{"formula": "Ba5Sb4", "sg": "Cmce", "case": "N on Sb's site, site 8f at 0 0.11 0.61, in the growth that favours it most", "xc": "r2SCAN+rVV10 with HSE06 band edges", "remark": "further charges may be stable", "ΔHf (EF = E_VBM + Eg/2) [eV]": 2.40}
{"formula": "hexagonal Zr5Al3", "sg": "P63/mcm", "case": "(10-10) facet, Zr-terminated, with Zr and Al beneath", "xc": "r2SCAN meta-GGA", "vacuum work function [eV]": 3.46, "experimental value": "Zr5Al3 (phase not stated): work function = 3 eV (1550 K, approximate)"}